First-principles data

- OH-terminated amorphous SiO₂ (4.1 OH nm⁻²), reaction O-H* + O-Sn(OMe)3* → (O)2Sn(OMe)2* + MeOH (later ligand exchange; following O-H* + Sn(OMe)4 → O-Sn(OMe)3* + MeOH; the grafted Sn is bonded to one O and one OH of the surface), A_cell = 1.45 nm²: r²SCAN+rVV10 (remark: one patch of a glass that a learned potential made) TS bond length of the new H-O bond 1.32 Å, saddle-point distance R(O···H) of the bond broken in the reaction 1.13 Å, saddle-point distance R(Sn···O) of the bond broken in the reaction 2.08 Å, imaginary wavenumber of the transition state (lower limit) 547 1/cm
- hydroxylated α-Al₂O₃(0001) with 15.3 bridging OH/nm², reaction O-H* + Cu(dmap)2 → O-Cu(dmap)* + Hdmap (first ligand exchange; dmap = 1-dimethylamino-2-propoxo), in-plane supercell area 1.37 nm²: r²SCAN+rVV10 d(H–O) at the TS (bond formed) 1.32 Å, d(Cu–O) at the TS (bond formed) 1.93 Å, R(O-H) in the transition-state geometry, bond broken 1.12 Å, R(Cu-O) in the transition-state geometry, bond broken 1.96 Å, R(Cu-N) in the transition-state geometry, bond broken 2.15 Å, lower bound on ν‡ (imaginary mode, absolute value) 113 1/cm
- clean (100) surface of MgO, reaction NH3 → NH2* + H* (dissociative adsorption), in-plane supercell area 1.41 nm²: r²SCAN+rVV10 (remark: the saddle covers only part of the step; the saddle may be that of another motion) d(H–O) at the TS (bond formed) 2.19 Å, d(N–Mg) at the TS (bond formed) 3.25 Å, R(H-N) in the transition-state geometry, bond broken 1.02 Å, lower bound on ν‡ (imaginary mode, absolute value) 57 1/cm